Computed values

We ran r2SCAN+rVV10 on a RuCaO4(101) slab (Pbcn, orthorhombic) and found that its γ_surf is 0.7 J m-2.
When a La3Si2(0001) slab (R-3, rhombohedral) is calculated with r2SCAN, the γ_surf is 0.8 J m-2.
When a Ni5Si(001) slab (Cmmm, orthorhombic) is calculated with r2SCAN, the γ_surf is 2.5 J m-2.
When an Al2GeS(211) slab (I-42d, tetragonal) is calculated with r2SCAN, the γ_surf is 0.8 J m-2.
We ran r2SCAN on an Os3Si4P3(211) slab (Im-3m, cubic) and found that its γ_surf is 1.5 J m-2.
When a MgLiSb(203) slab (P42/mmc, tetragonal) is calculated with r2SCAN+rVV10, the γ_surf is 0.6 J m-2.
We ran r2SCAN on a RhNiMg2Sb2(112) slab (P-4m2, tetragonal) (ISPIN = 1) and found that its γ_surf is 1.1 J m-2.
We ran r2SCAN+rVV10 on a wurtzite-derived Zn2SbN3(010) slab and found that its γ_surf is 0.9 J m-2.
When a Pt11Mg5Ge2(001) slab (P4/mmm, tetragonal) (same orientation, cut at a different position) is calculated with r2SCAN, the γ_surf is 1.4 J m-2.
When the (001) surface of AgScHfO4 (Pmc21) is calculated with r2SCAN (remark: may be polar), the γ_surf is 1.0 J m-2.
When the (310) surface of perovskite-type YRh3B (Pm-3m) is calculated with PBEsol, the γ_surf is 2.5 J m-2.
We ran r2SCAN on a Mg2TeO5(010) slab (Cmcm, orthorhombic) and found that its γ_surf is 0.9 J m-2.
When a Pt6Co5Si(0001) slab (P-3m1, trigonal) is calculated with r2SCAN, the γ_surf is 1.3 J m-2.
We ran r2SCAN on a SrGe(001) slab (P21/c, monoclinic) and found that its γ_surf is 0.7 J m-2.
When a Pd4Na(312) slab (I4/m, tetragonal) is calculated with r2SCAN, the γ_surf is 1.0 J m-2.
When a Bi6Sn9OSe2(010) slab (Cm, monoclinic) is calculated with r2SCAN (remark: perhaps lowered by a distortion), the γ_surf is 0.3 J m-2.
We ran r2SCAN on a LuGdO3(121) slab (Pnma, orthorhombic) and found that its γ_surf is 1.3 J m-2.
We ran r2SCAN+rVV10 on a S(21-30) slab (P3221, trigonal) and found that its γ_surf is 0.1 J m-2.
When a Hg2AgBa2CsTe2Se2F2(021) slab (Cm, monoclinic) is calculated with r2SCAN, the γ_surf is 0.3 J m-2.
We ran r2SCAN on the (111) surface of V3WNi2N (Fd-3m) (no spin) and found that its γ_surf is 2.8 J m-2.
We ran r2SCAN on the (100) surface of Ni2PtGa3 (P212121) (no spin) and found that its γ_surf is 1.4 J m-2.
When a Tc2SmSi2(105) slab (I4/mmm, tetragonal) is calculated with r2SCAN, the γ_surf is 1.8 J m-2.
When a Ca3Sr2As3(0001) slab (P63/mcm, hexagonal) is calculated with r2SCAN+rVV10, the γ_surf is 0.7 J m-2.
When a TaBiCaSrO6(01-12) slab (R3, rhombohedral) is calculated with r2SCAN (remark: perhaps lowered by a distortion), the γ_surf is 1.1 J m-2.